DFT results

crystal & case & theory & remark & energy of the transition state relative to the neutral passivated site alone and a hole at the valence edge of Si [eV] & energy of the final state relative to the neutral passivated site alone and a hole at the valence edge of Si [eV] \\
\hline
near-interface trivalent silicon (two Si back bonds, one O back bond), Al₂O₃ on Si(001) & 0.6 Å into the Si from interface 1, the upper (001) face of Si against Al2O3, total charge +1, reaction: Si-H → bare Si + H in a nearby bond & HSE & one path at one site in one model; this method missed its lab check & 2.21 & 1.48 \\